First-principles data

[PBEsol+SOC] CaFeF6 (#148) (remark: doubtful: the average over energy may be far from the value at the Fermi level itself, and can even change the other way): mean density of states in a window of roughly ±0.2 eV centred on EF = 0.914 states/eV per atom
[PET-OMAD-S (machine-learned potential)] ordered AlP0.5As0.5 (#156): average volume per atom = 22 Å³/atom